[r2SCAN] DyNiGa₂ (0 1 0) in Cmcm, Dy termination above 2 Ga: work function = 2.94 eV
[r2SCAN] Cr₂ZrTaO₈ (0 1 0) in Cmmm, 2 O termination above Cr₂ZrTaO₄: work function = 6.53 eV
[r2SCAN] Zr₂Ni₇ (0 0 1) in C2/m, 2 Ni termination above Zr: work function = 4.87 eV
[r2SCAN] Sc6GeS4 in Cmcm, (001) surface, ending in half a plane of S over Sc and S: work function = 3.39 eV
[r2SCAN] PrPd₂Si₂ (1 0 1) in I4/mmm, Pd termination above Si: work function = 4.88 eV
[r2SCAN] Sc₂MgZr (1 0 0) in P4/mmm, 2 Sc termination above MgZr: work function = 2.97 eV
[r2SCAN] DyCu₄Ag (1 0 0) in F4̄3m, Ag termination above 2 Cu: work function = 4.26 eV
[r2SCAN] LaMnCoGe₂ (1 0 3) in I4̄m2, Co termination above Ge: work function = 3.90 eV
[r2SCAN] TaNb₂Ir (1 0 1) in P4₂/mmc, TaNb termination above 2 Ir: work function = 3.78 eV
[r2SCAN] Y₄Ni₃Pt (1 0 0) in Pm, YPt termination above YNi: work function = 3.13 eV
[r2SCAN] Co2ZnGe in Fm-3m, (100) surface, ending in half a plane of ZnGe over 2 Co: work function = 4.28 eV
[r2SCAN] CoSi₂ (1 0 0) in Cmce, Co termination above 2 Si: work function = 3.93 eV [expt.: CoSi2 (Fm-3m): work function 4.4 eV]
[r2SCAN] C15 LaPt₂ (1 1 1), half a plane of La termination above Pt: work function = 3.15 eV
[r2SCAN] SrAu₄Cd₂ (1 1 0) in I4/mmm, half a plane of Au termination above SrAu₂: work function = 4.00 eV
[r2SCAN] Sc₄GeTe₃ (1 0 1) in I4/mmm, ScTe termination above Te: work function = 3.31 eV
[r2SCAN] thiospinel CuTi₂S₄ (1 1 1), half a plane of Ti termination above Cu: work function = 4.21 eV
[r2SCAN] WNiP₂ (101̄0) in P6₃/mmc, P termination above WNi: work function = 5.06 eV
[r2SCAN] Sc₂RhB₆ (0 1 0) in Pbam, Sc termination above B: work function = 4.31 eV
[r2SCAN] LaYPt2Ga2 in P-3m1, (0001) surface, ending in PtGa over Y: work function = 4.47 eV
[r2SCAN] Y₂Zr₃Zn₂ (101̄1) in R3m, Zn termination above Y: work function = 3.36 eV
[r2SCAN] B2 TiRu in Pm-3m, (111) surface, ending in Ti over Ru: work function = 3.38 eV
[r2SCAN] Ca₃YTi₄O₁₂ (0 1 0) in Pm, Ca₂O₂ termination above 2 O: work function = 1.09 eV
[r2SCAN] Sc3PtSi3 in Pnma, (100) surface, ending in Sc over PtSi: work function = 3.67 eV
[r2SCAN] NbGa2Al in I-4m2, (112) surface, ending in NbGa2Al over NbGa2Al: work function = 4.27 eV